tetragonal TiCo₃ in I4/mmm | r2SCAN meta-GGA | bulk modulus B: 181 GPa
tetragonal NbMo₇Si₁₆ in P4/mmm | r2SCAN meta-GGA | bulk modulus B: 214 GPa
cubic MgFe₃CuAs₄ in P-43m | r2SCAN meta-GGA | bulk modulus B: 66 GPa
cubic Fe₄AlGeO₈ in P2₁3 | r2SCAN meta-GGA | bulk modulus B: 198 GPa
LiFeAsO4 in C2221 | r2SCAN+U | bulk modulus B: 46 GPa
tetragonal ZnSeBr₄ in I-4 | r2SCAN meta-GGA | bulk modulus B: 12 GPa
rhombohedral Cd₂AlAsS₂ in R3m | r2SCAN+rVV10 | bulk modulus B: 63 GPa
monoclinic MnRu₃As₈ in P2/m | r2SCAN meta-GGA | bulk modulus B: 137 GPa